Simulation summary

B32 LiIn, r2SCAN lattice parameters and atomic positions
functional: HSE06 + Boltzmann transport with a constant mean free path
remark: not checked against measurements; the lattice has imaginary phonons at 295 K in one or more functionals
transverse orbital magnetoresistance ratio averaged over three axes for field times mean free path of 100 T nm: 4.5 %
transverse orbital magnetoresistance ratio averaged over three axes for field times mean free path of 1000 T nm: 140 %
longitudinal orbital magnetoresistance Δρ/ρ at Bℓ = 100 T nm, averaged over three axes: 2.6 %
longitudinal orbital magnetoresistance Δρ/ρ at Bℓ = 1000 T nm, averaged over three axes: 55 %

a Ga dangling bond (backed by three N) near the interface of Si3N4 on the polar faces of GaN, 0.6 Å into the GaN from interface 1, the Ga face, (0001), of GaN against Si3N4, total charge 0, reaction: Ga-H + HF → Ga-F + H2
functional: HISS
remark: one path at one site in one model; not checked against measurements
backward barrier: 0.97 eV